Simulation summary

Fe₃VTa₂ (P6₃/mmc) by DFT (r2SCAN) → magnitude of the Fe spin magnetic moment with spin-orbit coupling 2.33 μB
TlHgPuCl6 (P-31c) by r2SCAN+U → magnitude of the Pu spin magnetic moment with spin-orbit coupling 4.56 μB, total spin magnetic moment with spin-orbit coupling 4.86 μB per formula unit